DFT (PBE) gives a (010)-oriented surface of orthorhombic TaWGe2Si2 in Amm2 (9.3 Å film) (remark: doubtful: it includes the strain energy of another functional's geometry) a surface energy of 1.93 J m-2. DFT (PBE) predicts that a neutral Si interstitial in GeSiCSn in P3m1 (32-atom cell, from the pure elements) (remark: doubtful: it includes the strain energy of another functional's geometry) has a defect formation enthalpy ΔHf of 3.90 eV. PBE+D3 gives a cadmium dopant on an indium site (Cd_In) in rhombohedral InGaAl2O6 in R3 (1 in 4) (remark: doubtful: it includes the strain energy of another functional's geometry) a substitution energy of 2.77 eV. PET-OMat-S (machine-learned potential) predicts that a (10-10)-oriented surface of β-Pt2Si (5.6 Å film) has a surface energy of 1.48 J m-2. DFT-LDA gives monoclinic Sn3S2Se4 in Cm a cell volume per atom of 23.6 Å³ per atom. r2SCAN meta-GGA gives a (010)-oriented surface of orthorhombic ordered AlAs0.5P0.5 in Pmc2_1 (20.4 Å film) (remark: doubtful: it includes the strain energy of another functional's geometry) a surface energy of 0.81 J m-2. DFT (PBE) predicts that monoclinic ordered In0.5Ga0.5As in Cm has a lattice constant a of 7.310 Å, a b-axis lattice constant of 4.224 Å, a lattice parameter c of 14.05 Å, a ρ of 5.199 g/cm3, a mean nearest-neighbour (NN) spacing of 2.551 Å and a mean bond length at the As site for 4-fold coordination of 2.590 Å. DFT (PBEsol) gives a (100) film of NiSi (about 8 Å thick) a work function φ of 4.90 eV. DFT (PBE) gives a neutral Nb vacancy in VNbC2 in R-3m (28-atom cell, from the pure elements) (remark: doubtful: it includes the strain energy of another functional's geometry) a defect formation enthalpy ΔHf of 4.21 eV. HSEsol gives wurtzite ZnSe a calculated band gap of 2.44 eV. Measurements on ZnSe (P63mc) find a band gap of 2.8 eV (wurtzite, 0 K, direct). PBE+D3(BJ) gives a neutral Te vacancy in HfTe2 in P-3m1 (27-atom cell) a mean outward relaxation of the nearest neighbours around the defect of 0.280 Å and a maximum host-atom displacement of 0.284 Å. PET-OMAD-S (machine-learned potential) gives a (11-20)-oriented surface of trigonal GeSi3C3Sn in P3m1 (8.3 Å film) a surface energy of 1.02 J m-2.